Simulation summary

According to HISS, Fe10MnCo (P-1) has a computed band gap of 0.00 eV. At the r2SCAN level, Au3Cu4In2 (C2/m) shows a bulk modulus of 131 GPa.